DFT results

hybrid DFT (HSE06) run on germanium-I, substitutional copper impurity, at the measured lattice, charge -2, spin 1/2, about Cs symmetry, nucleus: Ge with 4 Ge at 2.45 to 2.47 Å, 5.95 Å from the atom with the most spin, mean of 2 alike (remark: probably depends on the cell's size; sensitive to the k-mesh; the isotropic part lacks core polarization) finished: isotropic ⁷³Ge hyperfine coupling a = -12.4 MHz, axial ⁷³Ge hyperfine coupling b (A∥ = a + 2b) = -2.28 MHz